Computed values

HfZrSbAs (P$\bar{3}$m1), neutral $\mathrm{Sb_{i}}$ center, calculated in a cell of 32 atoms
functional: r²SCAN+SOC
DOS near E$_F$ (about ±0.4 eV): 0.380 states/eV per atom

Fe3Pd4Ni2 (C2/m)
functional: r2SCAN meta-GGA
DOS near E$_F$ (about ±0.4 eV): 0.700 states/eV per atom
DOS spin polarization near E$_F$: -66.08 %
maximum local spin moment: 3.369 Bohr magnetons

Ta$_2$PdS$_6$ (C2/m), $\mathrm{Ir_{Ta}}$ center, 1 out of 6
functional: vdW-DF2
remark: doubtful: the average over energy may be far from the value at the Fermi level itself, and can even change the other way
DOS near E$_F$ (about ±0.4 eV): 0.142 states/eV per atom

WPt$_9$Cu$_2$ (P4/mmm), neutral $\mathrm{V_{Pt}}$ center (site 1 of 4), calculated in a cell of 48 atoms
functional: r2SCAN meta-GGA
DOS near E$_F$ (about ±0.4 eV): 0.857 states/eV per atom

orthorhombic Cu$_2$GeSe$_3$, vanadium dopant on a Cu site, 1 out of 10
functional: BEEF-vdW
DOS near E$_F$ (about ±0.4 eV): 0.216 states/eV per atom
DOS spin polarization near E$_F$: 14.00 %
net magnetic moment of the simulation cell (spin only): 2.083 Bohr magnetons
maximum local spin moment: 2.000 Bohr magnetons

SrGeS$_3$ (Pm$\bar{3}$m)
functional: WC
DOS near E$_F$ (about ±0.4 eV): 0.483 states/eV per atom

Sr$_3$TiFe$_2$O$_9$ (P$\bar{3}$m1)
functional: r²SCAN-L
DOS near E$_F$ (about ±0.4 eV): 0.199 states/eV per atom
DOS spin polarization near E$_F$: -10.62 %
maximum local spin moment: 3.055 Bohr magnetons

Hf$_3$UN$_4$ (Pm$\bar{3}$m)
functional: GGA-PBEsol
DOS near E$_F$ (about ±0.4 eV): 0.543 states/eV per atom
Voigt–Reuss–Hill shear modulus: 167.9 GPa
VRH Young's modulus: 418.9 GPa
highest Γ-point phonon frequency of the simulation cell: 509.1 cm-1
UN–HfN mixing energy (Fm$\bar{3}$m endmembers as reference): -15.07 meV/atom
isotropic Poisson ratio (VRH): 0.247